[SOGGA11-X] hexagonal Ca2AgZn2P3 (space group P63/mmc, No. 194), neutral point defect V(Ag), periodic cell with 48 atoms (remark: doubtful): total magnetization of the cell = 0.000 Bohr magnetons, largest atomic spin magnetic moment = 0.000 Bohr magnetons
[r²SCAN] hcp Al (space group P63/mmc), (10-11) surface, 10.9 Å film: average nearest-neighbor distance ⟨d_NN⟩ = 2.814 Å, vertical distance between the film's topmost and bottommost nuclei = 8.973 Å, minimum nearest-neighbour distance = 2.809 Å
[GGA-PBEsol] MgZn2F6 (space group P-31m): volume = 11.2 Å³ per atom
[GGA-PBEsol] Co3Pd (space group P63/mmc): polycrystalline shear wave velocity = 3.081 km/s, elastic-constant Debye temperature T_D = 453.6 K